DFT-r2SCAN run on Pd4TiHf2As4 in Pm, substitutional Si on the As site (SiAs) (next to 2 Hf, 4 Pd and 1 Ti), 1 in 16 finished: substitutional energy = 0.50 eV
DFT-HSE06 run on FeMoTi6 in I4/mmm, substitutional Nb on the Mo site (NbMo), 1 in 4 (remark: doubtful: it includes the strain energy of another functional's geometry) finished: substitutional energy = 1.03 eV
DFT-r2SCAN run on Zn5Ag2Ir in C2/m, substitutional Pt on the Ir site (PtIr), 1 in 4 finished: substitutional energy = -0.58 eV
DFT-r2SCAN run on Ni2SiO4 spinel, substitutional Nb on the Ni site (NbNi), 1 in 8 (remark: doubtful) finished: substitutional energy = 0.14 eV
PET-OMAD-S (machine-learned potential) run on ZrTiSe2Te2, As substituting for Te (site 4 of 4) in a sheet, 1 in 12 finished: substitutional energy = 0.98 eV
DFT-r2SCAN run on SrAl2Te4 in P4/nbm, Pb substituting for Al (site 2 of 2), 1 in 8 finished: substitutional energy = 1.49 eV
DFT-r2SCAN run on Ni5Pt3Ge3Si5 in Cm, substitutional Ru on the Ni site (RuNi) (next to 3 Ge, 3 Ni, 1 Pt and 3 Si), 1 in 10 finished: substitutional energy = -0.35 eV
DFT-HSE06 run on CsCl-type AlRu, substitutional Co on the Ru site (CoRu), 1 in 16 finished: substitutional energy = 0.53 eV
MACE-MPA-0 (machine-learned potential) run on paraelectric SbSI, substitutional Cd on the Sb site (CdSb), 1 in 8 (remark: doubtful: it includes the strain energy of another functional's geometry) finished: substitutional energy = 0.09 eV
DFT-HSE06 run on Pt3W in P6_3/mmc, substitutional Ta on the W site (TaW), 1 in 6 (remark: doubtful: it includes the strain energy of another functional's geometry) finished: substitutional energy = -2.47 eV
HSE06+D3(BJ) run on Sn4S5SeTe2 in Pm, Cl substituting for S (site 5 of 5), 1 in 10 finished: substitutional energy = -0.23 eV
DFT-r2SCAN run on Si in Ia-3, Ir substituting for Si, 1 in 64 (remark: doubtful) finished: substitutional energy = -0.28 eV
DFT-r2SCAN run on ScHCl in R-3m, substitutional W on the Sc site (WSc), 1 in 8 (remark: doubtful: it includes the strain energy of another functional's geometry) finished: substitutional energy = 5.79 eV
DFT-PBEsol run on tetragonal CuSrO2, substitutional Er on the Sr site (ErSr), 1 in 8 (remark: doubtful) finished: substitutional energy = -2.19 eV
DFT-HSE06 run on ζ-Fe2N-type W2C, substitutional Mo on the W site (MoW), 1 in 16 finished: substitutional energy = -0.24 eV
MACE-MPA-0 (machine-learned potential) run on SnSrF6 in R-3, substitutional Al on the Sn site (AlSn), 1 in 4 finished: substitutional energy = -1.92 eV